First-principles data

[PET-OMAD-S (machine-learned potential)] Al3PdRh2 (space group #123): arithmetic mean of the Voigt and Reuss shear moduli = 69.18 GPa, VRH Young's modulus = 183.6 GPa, C11 = 282.2 GPa, C12 = 108.3 GPa, C13 = 158.6 GPa, C33 = 189.0 GPa
[DFT (PBEsol)] WTa2Si2 (space group #127) (remark: without LO-TO splitting): highest phonon wavenumber at q = 0 (without LO–TO splitting) = 479 cm^-1
[r2SCAN+SOC] CdSnS2 (space group C2/m) (remark: doubtful: it includes the strain energy of another functional's geometry): enthalpy of formation = -0.56 eV/atom
[HSE06 hybrid DFT] Hf2AlC (space group R3m): density of states within about 0.2 eV of the Fermi energy = 0.203 states/eV per atom, average Fermi velocity = 7.039 10⁵ m/s
[DFT (PBEsol)] Cu2AgIr (space group #123) (remark: without LO-TO splitting): highest phonon wavenumber at q = 0 (without LO–TO splitting) = 231 cm^-1
[DFT-LDA] IrAl3 (space group P2/c): density of states within about 0.2 eV of the Fermi energy = 0.290 states/eV per atom
[HSE06 hybrid DFT] LuAlO3 (space group P21/m): computed smallest direct gap = 6.064 eV
[r2SCAN meta-GGA] CoScC2 (space group #129): phonon-limited in-plane resistivity ρab at room temperature = 13.94 μΩ cm, ρc (phonon-limited, 300 K) = 8.375 μΩ cm, λep = 0.104, electron mean free path at room temperature = 29.94 nm
[HSE06 hybrid DFT] Li5LaF8 (space group #119): frequency of the lowest Γ-point optical mode (negative values denote imaginary frequencies) = -41.80 cm^-1
[WC] AgPdZr4 (space group #65): density of states within about 0.2 eV of the Fermi energy = 0.558 states/eV per atom
[DFT (PBEsol)] GaCu2AgS4 (space group #121): enthalpy of formation = -0.36 eV/atom
[DFT (PBEsol)] Sn5S2Se3 (space group Immm): enthalpy of formation = -0.45 eV/atom